Simulation summary

crystal, space group, case, method, mean atomic volume [Å3/atom]
Sr2TiSiO6, "Pna21, No. 33", without spin polarization, r2SCAN, 13.5
Ag2ZnPtO4, "P2/c, No. 13", without spin polarization, r2SCAN, 12.9